First-principles data

Q: What does r²SCAN give for RbOH·H2O (Cmc2_1, No. 36)?
A: The electron effective mass along [001] is 0.44 mₑ, the electron m* (∥ a) is 0.46 mₑ and the electron effective mass along b is 0.47 mₑ.

Task: estimate the r²SCAN result for SrZnOSe (Pnma, No. 62).
Answer: electron effective mass along b 0.20 mₑ, electron effective mass along [001] 0.26 mₑ and electron m* (∥ a) 0.33 mₑ

Task: estimate the r2SCAN+rVV10 result for Ag2CdBr2Cl2 (Pmn2_1, No. 31).
Answer: electron effective mass along [001] 0.27 mₑ, electron effective mass along b 0.36 mₑ and electron m* (∥ a) 0.43 mₑ

Q: What does r²SCAN give for Ba2OF2 (Ibam)?
A: The electron effective mass along [001] is 0.42 mₑ, the electron effective mass along b is 0.57 mₑ and the electron m* (∥ a) is 0.62 mₑ.

Q: What does r2SCAN+rVV10 give for (HCl)2(SeCl4) (C2/c, No. 15)?
A: The electron mass 3° off the c-axis is 3.9 mₑ, the electron effective mass at 3° from the normal to the bc plane is 7.1 mₑ and the electron effective mass along b is 14 mₑ.

Task: estimate the r2SCAN+rVV10 result for C10H16O5 (P-1, No. 2).
Answer: effective electron mass at 13° to the a direction 2.8 mₑ, effective mass of electrons at an angle of 13° to the crystallographic b axis 6.9 mₑ and out-of-plane (⊥ ab) electron effective mass m* 24 mₑ

Task: estimate the r2SCAN+rVV10 result for Sr3Ce2ZrAs6 (C2/m).
Answer: electron effective mass along a direction 16° from the reciprocal axis c* 12 mₑ, electron effective mass along b 16 mₑ and effective electron mass at 16° to the a direction 17 mₑ

Task: estimate the r²SCAN result for BaSnSi2O6 (Cmcm, No. 63).
Answer: electron m* (∥ a) 0.61 mₑ, electron effective mass along [001] 0.68 mₑ and electron effective mass along b 1.8 mₑ

Task: estimate the r2SCAN+U result for FeIn(BO3)2 (R-3, No. 148).
Answer: electron effective mass in the ab plane 25 mₑ and electron effective mass along [001] 18 mₑ

Q: What does r2SCAN+U give for Ca2ZnMnO5 (Cmc2_1, No. 36)?
A: The electron m* (∥ a) is 0.65 mₑ and the electron effective mass along [001] is 0.96 mₑ.

Task: estimate the r2SCAN+rVV10 result for InSbS (Cm, No. 8).
Answer: electron effective mass along b 0.17 mₑ, electron effective mass at 8° from the normal to the bc plane 0.21 mₑ and electron mass 8° off the c-axis 0.55 mₑ

Q: What does r²SCAN give for Ca2YNbO6 (Pc)?
A: The electron effective mass along a direction 15° from the reciprocal axis c* is 2.4 mₑ, the electron effective mass along b is 4.3 mₑ and the effective electron mass at 15° to the a direction is 5.5 mₑ.

Task: estimate the r2SCAN+rVV10 result for bis(hydrazine)manganese(II) chloride (C2/m, No. 12).
Answer: electron effective mass along a direction 29° from the reciprocal axis c* 3.8 mₑ, electron effective mass along b 4.2 mₑ and m_e* at 7° from [10−1] 7.6 mₑ

Q: What does r²SCAN give for anglesite (lead sulfate) (Pnma, No. 62)?
A: The electron m* (∥ a) is 0.62 mₑ, the electron effective mass along [001] is 0.89 mₑ and the electron effective mass along b is 1.1 mₑ.

Task: estimate the r2SCAN+U result for silver cobalt oxide (P6_3/mmc, No. 194).
Answer: electron effective mass in the ab plane 0.72 mₑ and electron effective mass along [001] 0.61 mₑ

Q: What does r2SCAN+rVV10 give for samarium oxybromide (P4/nmm, No. 129)?
A: The electron effective mass in the ab plane is 0.66 mₑ and the electron effective mass along [001] is 0.98 mₑ.

Task: estimate the r2SCAN+U result for ErCrO4 (I4_1/a, No. 88).
Answer: electron effective mass in the ab plane 1.7 mₑ and electron effective mass along [001] 6.9 mₑ

Q: What does r2SCAN+rVV10 give for ZrSe2IBr (P-1)?
A: The m_e* at 4° from [1−11] is 1.8 mₑ, the m_e* at 13° from [1−1−1] is 2.5 mₑ and the m_e* at 12° from [11−1] is 10 mₑ.

Task: estimate the r²SCAN result for SrRhAtO6 (P312, No. 149).
Answer: electron effective mass in the ab plane 4.0 mₑ and electron effective mass along [001] 1.3 mₑ

Task: estimate the r2SCAN+rVV10 result for Cu2CdSnTe3S (Cm, No. 8).
Answer: electron effective mass along b 0.19 mₑ, electron mass 25° off the c-axis 0.19 mₑ and electron effective mass at 25° from the normal to the bc plane 0.24 mₑ

Task: estimate the r²SCAN result for KNa4GaO4 (Pbca).
Answer: electron effective mass along [001] 0.39 mₑ, electron m* (∥ a) 0.39 mₑ and electron effective mass along b 0.41 mₑ

Q: What does r2SCAN+rVV10 give for Rb3SnS3 (C2/m, No. 12)?
A: The electron mass 8° off the c-axis is 0.79 mₑ, the electron effective mass along b is 0.87 mₑ and the electron effective mass at 8° from the normal to the bc plane is 1.5 mₑ.

Task: estimate the r²SCAN result for NaLi2MnH6 (R3, No. 146).
Answer: electron effective mass in the ab plane 1.6 mₑ and electron effective mass along [001] 6.6 mₑ

Q: What does r2SCAN+rVV10 give for Ba2SbO2SI (P2_1/m, No. 11)?
A: The electron effective mass along b is 0.68 mₑ, the electron effective mass along [001] is 0.89 mₑ and the electron effective mass perpendicular to the bc plane is 42 mₑ.

Q: What does r2SCAN+rVV10 give for C8H24Cl2CuN4O8 (P-1, No. 2)?
A: The m_e* at 11° from [011] is 16 mₑ and the effective electron mass at 9° to the a direction is 47 mₑ.

Task: estimate the r2SCAN+rVV10 result for HoTe2O5Cl (P-1, No. 2).
Answer: m_e* at 8° from [110] 0.53 mₑ, m_e* at 4° from [1−10] 0.93 mₑ and electron mass 7° off the c-axis 2.5 mₑ

Task: estimate the r2SCAN+U result for Ta3Mo(PO4)6 (R3, No. 146).
Answer: electron effective mass in the ab plane 6.3 mₑ and electron effective mass along [001] 6.4 mₑ

Task: estimate the r²SCAN result for KNd(SO4)2 (P2_1/c, No. 14).
Answer: electron effective mass along b 11 mₑ, electron effective mass along a direction 5° from the reciprocal axis c* 14 mₑ and effective electron mass at 5° to the a direction 31 mₑ

Task: estimate the r²SCAN result for omeiite (OsAs2) (Pnnm).
Answer: electron m* (∥ a) 0.61 mₑ, electron effective mass along [001] 0.65 mₑ and electron effective mass along b 1.4 mₑ

Task: estimate the r2SCAN+rVV10 result for Cs4TcSiS6 (P1, No. 1).
Answer: m_e* at 12° from [10−1] 7.8 mₑ, effective mass of electrons at an angle of 14° to the crystallographic b axis 8.7 mₑ and m_e* at 21° from [1−11] 18 mₑ

Task: estimate the r²SCAN result for BaAgZnF6 (C2, No. 5).
Answer: m_e* at 2° from [101] 14 mₑ, electron effective mass along b 22 mₑ and m_e* at 5° from [10−1] 43 mₑ

Task: estimate the r²SCAN result for Ba7Sc7F34 (C2/m, No. 12).
Answer: electron effective mass along b 24 mₑ